{"compound": "bare amorphous InGaZnO4", "system": "Cl atom (bonded to Zr) of intact adsorbed ZrCl4, coverage 0.86 per nm²", "method": "PBEsol ΔSCF on r2SCAN+rVV10 geometries", "remark": "not checked against measurements; one small patch, and a learned potential made the glass", "EB(Cl 2p3/2) − EB(Cl 2p3/2, Cl bonded to Zr in ZrCl4 gas) [eV]": -1.79}
{"compound": "a-HfO2 with a surface OH coverage of 6.7 per nm²", "system": "MoO2Cl2 adsorbed on a full inhibitor layer of butanethiol (bound by BuSH + OH* → C4H9S* + H2O; 3.3 per nm²), 1.19 nm² cell", "method": "transition-state theory on optB88-vdW//r2SCAN+rVV10", "remark": "not checked against measurements; one patch of a glass that a learned potential made; with estimated vibrations", "Arrhenius Ea for molecular desorption at 400 °C [eV]": 1.18, "lg(k_des/s⁻¹), molecular desorption, T = 250 °C": 6.5, "lg(k_des/s⁻¹), molecular desorption, T = 400 °C": 9.1, "lg(k_des/s⁻¹), molecular desorption, T = 550 °C": 10.7}
{"compound": "gas-phase dissociation ScCl2(NHMe)⁻ → ScCl(NHMe)⁻ + Cl", "method": "ωB97M-V//ωB97X-D3(BJ)", "remark": "not checked against measurements", "energy of dissociation at 0 K [eV]": 5.45}
{"compound": "one Cl atom replacing one O atom in amorphous In-Ga oxide (In:Ga atomic ratio 1:2)", "system": "mean over sites, Fermi level at the conduction band minimum, against ½Cl2 and ½O2", "method": "DD-PBE0", "remark": "a learned potential made the glass; not checked against measurements", "E_f (q = +1) [eV]": 2.59}
{"compound": "HfO + Br⁺ dissociation channel of isolated HfOBr⁺", "method": "ωB97M-V//ωB97X-D3(BJ)", "remark": "not checked against measurements", "energy of dissociation at 0 K [eV]": 7.57}
{"compound": "amorphous Al2O3 surface at a coverage of 7.2 OH per nm²", "system": "C atom (bonded to 3 H and N; one of 2 alike) of intact adsorbed 1,3-dimethylimidazol-2-ylidene, coverage 0.90 per nm²", "method": "r2SCAN ΔSCF on r2SCAN+rVV10 geometries", "remark": "one small patch, and a learned potential made the glass; the surface is metastable, as it has a lower form", "C 1s XPS peak position on a binding-energy scale zeroed at the adsorbate-free surface's vacuum level and calibrated with one measured line [eV]": 291.74}
{"compound": "one Hf atom on a perfect, vacancy-free 1T-TiS2 ML sheet (freestanding)", "method": "RPBE on r2SCAN+rVV10 geometries", "remark": "not checked against measurements; a trap on the path costs more to leave", "energy barrier for passing through the monolayer from the landing site [eV]": 1.33}
{"compound": "Ti", "space_group": "P63/mmc", "system": "randomly placed interstitial O atoms, 12.0 per 100 lattice sites", "method": "GGA-PBEsol", "density of states at the Fermi level [states/(eV atom)]": 0.83}
{"compound": "one He atom on free-standing graphene with a 21.8° tilt boundary of pentagons and heptagons", "method": "transition-state theory on HSE06-D3(BJ) on r2SCAN+rVV10 geometries", "remark": "not checked against measurements; rough, by a factor of ten or more; no tunnelling", "log10(k/s⁻¹) for crossing the permeation barrier, per pore, from the gas at 1 bar and 25 °C": -88.5, "log10(k/s⁻¹) for crossing the permeation barrier, per pore, from the gas at 1 bar and 400 °C": -35.6}
{"compound": "decomposition of gaseous SeO(OH)2⁻ (loosely associated fragments) into neutral Se(OH)2 and the O⁻ anion", "method": "ωB97M-V//ωB97X-D3(BJ)", "remark": "not checked against measurements", "energy of dissociation at 0 K [eV]": 4.36}
{"compound": "the aqueous equilibrium [Ga(C6H5O2)(H2O)4]²⁺ ⇌ [Ga(C6H4O2)(H2O)4]⁺ + H⁺", "system": "ligand, in any protonation state: catecholate", "method": "ωB97M-V/C-PCM//B3LYP-D4 with no outer waters and a literature proton hydration energy", "remark": "the same calculation in ωB97M-V/SMD missed its lab check", "acidity constant pK_a at 25 °C": -9.9}
{"compound": "bare Cu(111)", "system": "reaction Ta(NMe2)5 → C10H29N5Ta* + H* (by C-H scission; Ta(NMe2)5 = pentakis(dimethylamido)tantalum) at a full inhibitor layer of butanethiol (bound by BuSH → C4H9S* + ½ H2; 6.1 per nm²), less one molecule per cell,, 1.48 nm² cell, gas at 10 Pa", "method": "transition-state theory on r2SCAN+rVV10", "remark": "not checked against measurements; a surface atom is drawn up, over an unknown barrier; from a constrained structure, not a true saddle; with estimated vibrations", "log10(ν / s⁻¹) of the reaction out of the adsorbed state at 250 °C": 14.1, "log10 k_fwd (k_fwd in s⁻¹, adsorbed reactant) at 250 °C": -20.1}
{"compound": "sinoite (Si2N2O)", "system": "H_i-V_N complex, charge +1, spin 1/2, about C1 symmetry, nucleus: O with 2 Si at 1.60 to 1.66 Å, 1.6 Å from the atom with the most spin", "method": "r2SCAN on HSE06 geometries", "remark": "this charge is never the stable one; in a test radical the isotropic part was over 25% off the all-electron value", "isotropic ¹⁷O HFCC [MHz]": -57.1, "¹⁷O axial hyperfine parameter b with A∥ = a + 2b [MHz]": -4.83}
{"compound": "gaseous CH2Cl2⁺", "system": "doublet, cation of: dichloromethane", "method": "ωB97X-D3(BJ)", "r(C-H) (center to ligand) [Å]": 1.086, "r(C-Cl) (center to ligand) [Å]": 1.768, "θ_Cl-C-Cl [degrees]": 90, "θ(Cl–C–H) [degrees]": 112, "θ_H-C-H [degrees]": 117}
{"compound": "C diffusion along the coincidence interface of Rh(111) with β-Si3N4(0001)", "system": "matched at 25:3 surface cells, rotated by 30°, Si3N4 strained by 2% and 2%", "method": "RPBE", "remark": "the same calculation in r2SCAN missed its lab check; an idealized interface", "relative stability of substitutional C (energy above the lowest-energy C state there) [eV]": 0.45, "ΔE(C_i) relative to the most stable C state there [eV]": 0.00}
{"compound": "vitreous Ta3N5", "system": "reaction Ta-N + H2O → Ta-OH + H-N of one molecule with one Ta-N bond, at one 1.93 Å bond picked for a low transition state and for a low product, with the attacked Ta bonded to 6 N, and the leaving N to 2 Ta at an angle of 145° to the bond, before the molecule comes", "method": "r2SCAN+rVV10", "remark": "a learned potential made the glass", "Bader charge on Ta at the site of attack [e]": 2.58, "net atomic charge of the leaving N from Bader analysis [e]": -1.31}